DFT results

We ran r2SCAN meta-GGA on Ta4CN3 [P-6m2] and found that its bulk modulus K is 343 GPa.
When Sb6As8Te21 [P31c] is calculated with r2SCAN+rVV10, the interlayer slip barrier per unit area is 1.30 meV Å⁻².
When Mn2Fe2BSbAs [P4/m] is calculated with r2SCAN meta-GGA, the maximum local magnetic moment is 3.02 Bohr magnetons, the μ_0M_s is 1.30 T, the magnitude of the spin polarization at the Fermi level is 21 % and the min(E_non-FM) − E_FM is 51 meV per magnetic atom.
We ran DFT (PBEsol) on CsBa16O16 [Cmmm] and found that its V/N is 26 A^3/atom.
When Cs2GeTe3 [C2/m] is calculated with HSE06 hybrid DFT, the theoretical smallest valence-to-conduction band separation at the same k-point is 1.65 eV, the theoretical band-gap energy (incl. SOC) is 1.49 eV, the density is 4.13 g/cm^3 and the E_compound − E_competing phases is 0 meV atom⁻¹.
We ran HSE06 hybrid DFT on Al3PSe3 [Pmm2] and found that its HSE06 hole complexity factor is 3.7, its smallest principal hole effective mass (HSE06) is 0.32 mₑ, its HSE06 hole effective mass along the heaviest direction is 39.07 mₑ, its min[E_VB1(k) − E_VB2(k)] for the top two valence bands near the VBM (HSE06) is 0.95 eV, its assured hole Fermi surface complexity factor (HSE06) is 3.1 and its assured HSE06 hole DOS effective mass is 1.74 mₑ.
We ran r2SCAN meta-GGA on the (331) surface of LiScAg2 [Fm-3m] (remark: perhaps lowered by a distortion) and found that its surface energy γ is 1.0 J/m2.
When Y2HfS5 [C2/c] is calculated with r2SCAN meta-GGA, the formation enthalpy is -2.1 eV atom⁻¹.
When the (010) surface of TaNbCu2Al2 [Amm2] is calculated with r2SCAN meta-GGA, the electron work function is 4.5 eV.
We ran r2SCAN meta-GGA on the (211) surface of ThPt3 [Pm-3m] and found that its electron work function is 4.1 eV.
We ran r2SCAN+U on ordered K0.5Na0.5CuO2 [Pmmn] and found that its shear modulus of elasticity is 20 GPa and its E is 52 GPa.
When NbNF [P4/mmm] is calculated with r2SCAN meta-GGA, the V/N is 12 A^3/atom.
When CaAu [Cmcm] is calculated with r2SCAN meta-GGA, the bulk modulus K is 53 GPa.
When TlHoO2 [R-3m] is calculated with r2SCAN meta-GGA, the shear modulus of elasticity is 43 GPa and the E is 113 GPa.
When the La5Th3Ge6(12-32) surface [R3] is calculated with r2SCAN meta-GGA, the surface energy γ is 1.1 J/m2.
We ran r2SCAN meta-GGA on Li8Sr8Mg2Ga8Al13SiN31 [P1] and found that its magnetic moment per atom is 0.0 μB per atom.
We ran r2SCAN meta-GGA on Cu15Sb4BSe20 [I-4] and found that its magnetic moment per atom is 0.0 μB per atom.
When Pd2Pt4Au3 [C2/m] is calculated with r2SCAN meta-GGA, the density is 18.37 g/cm^3, the E_compound − E_competing phases is 30 meV atom⁻¹, the E_coh per atom is 4.58 eV atom⁻¹ and the N(E_F) is 1.04 per eV per atom.
When L12 ScIr3 [Pm-3m] is calculated with r2SCAN meta-GGA, the density is 17.17 g/cm^3, the E_compound − E_competing phases is 7 meV atom⁻¹, the E_coh per atom is 6.99 eV atom⁻¹ and the N(E_F) is 1.07 per eV per atom.
We ran r2SCAN meta-GGA on the (211) surface of B2 AuZn [Pm-3m] and found that its electron work function is 4.7 eV.
When K4PbSnGe2 [I-4] is calculated with r2SCAN+rVV10, the density is 3.82 g/cm^3, the E_compound − E_competing phases is 7 meV atom⁻¹ and the E_coh per atom is 2.62 eV atom⁻¹.
We ran r2SCAN meta-GGA on Ti3Au2N2 [R-3m] and found that its V/N is 13 A^3/atom.
When Ca3SbN [Cmcm] is calculated with r2SCAN meta-GGA, the formation enthalpy is -1.0 eV atom⁻¹.
When Zn2Sc2O5 [R3m] is calculated with r2SCAN meta-GGA, the V/N is 12 A^3/atom.
We ran OFR2 on ZrNiAs [P-6m2] and found that its V/N is 16 A^3/atom.
We ran r2SCAN meta-GGA on Si30BC28N [P3] (temperature: 300, carriers: electrons, doping: 19) and found that its n-type power factor anisotropy at 300 K (AMSET, best-axis peak over worst-axis value at the same doping) is 20.2, its maximum figure of merit zT under electron doping at 300 K using an assumed lattice thermal conductivity is 0.65, its conduction-band deformation potential is 3.1 eV, its high-frequency dielectric constant used as input to AMSET is 6.7, its total (electronic + ionic) dielectric constant passed to AMSET is 10.1 and its effective polar phonon energy is 117 meV.
When the GdBi17Te17Se18S(1 1 0) surface [Cm] is calculated with r2SCAN+rVV10, the surface energy γ is 0.4 J/m2.
When Mn8Pd15Ge8H [F-43m] is calculated with r2SCAN meta-GGA, the maximum local magnetic moment is 4.06 Bohr magnetons, the μ_0M_s is 0.84 T, the magnitude of the spin polarization at the Fermi level is 23 % and the min(E_non-FM) − E_FM is 14 meV per magnetic atom.
When the Y3Ni2RhAs3(0 0 1) surface [Cmcm] (no spin) is calculated with r2SCAN meta-GGA, the electron work function is 3.2 eV.
We ran r2SCAN meta-GGA on FePt4 [I4/m] and found that its density is 18.71 g/cm^3, its E_compound − E_competing phases is 66 meV atom⁻¹, its E_coh per atom is 5.67 eV atom⁻¹ and its N(E_F) is 0.99 per eV per atom.
We ran PBE0 on yttrium molybdate (Y2Mo3O12) [C2/c] and found that its bandgap calculated with the PBE0 hybrid functional is 5.40 eV. Experiment gives Y2Mo3O12 (phase not stated) an optical gap of 4.1 eV (undoped, sol-gel sample, absorbs water, optical absorption).
We ran r2SCAN meta-GGA on ThPd3 [P63/mmc] and found that its shear modulus of elasticity is 42 GPa and its E is 115 GPa.